ordered Hf0.5Zr0.5O2 (space group Pc), Mg_Hf–F_O complex, polar orthorhombic phase, Hf and Zr in alternate (001) planes, charge 0, spin 1/2, on the O site with 1 Hf and 2 Zr at a mean 2.11 Å, about C1 symmetry, nucleus: Zr with 7 O at 2.01 to 2.27 Å, 2.27 Å from the atom with the most spin | HSE (remark: this charge is never the stable one) | quadrupolar coupling constant of ⁹¹Zr -34.9 MHz | quadrupolar asymmetry parameter η_Q 0.54 | Voronoi spin population of the atom -0.010 electrons | PAW-sphere s spin population of the atom -0.002 electrons | integrated d spin density inside the atomic PAW sphere -0.008 electrons
baddeleyite (ZrO2), F_O–Al_Zr complex, charge +1, spin 1/2, on the O site with 3 Zr at a mean 2.09 Å, about C1 symmetry, nucleus: Zr with 7 O at 2.03 to 2.32 Å, 2.13 Å from the atom with the most spin | HSE (remark: a lower, rearranged state exists) | quadrupolar coupling constant of ⁹¹Zr -28.5 MHz | quadrupolar asymmetry parameter η_Q 0.08 | Voronoi spin population of the atom -0.017 electrons | PAW-sphere s spin population of the atom -0.003 electrons | net p-electron spin within the atom's projector augmented-wave sphere -0.001 electrons | integrated d spin density inside the atomic PAW sphere -0.013 electrons